{"compound": "In2CN2O2", "space_group": "P63/mmc", "method": "evGW@r2SCAN", "calculated smallest direct gap [eV]": 3.872}
{"compound": "Li3CuCl4", "space_group": "R3m", "method": "DD-r2SCANH", "calculated smallest direct gap [eV]": 5.436}